Compound; Symmetry; Theory; Result
Rb3LiMn2Cl8; P-3m1; r2SCAN+U+rVV10; ΔH_f -1.94 eV atom⁻¹
Au4InBi2Sb; I4/mmm; HSE; calculated band-gap energy (incl. SOC) 0.00 eV
tetragonal VCr2B2; P4/mbm; r²SCAN; "average atomic basin volume of vanadium from Bader analysis 9.1 Å³; average atomic basin volume of chromium from Bader analysis 9.3 Å³; average atomic basin volume of boron from Bader analysis 8.9 Å³"
monoclinic Fe2PaO4; C2/m; r2SCAN+U; V/N 14.0 A^3/atom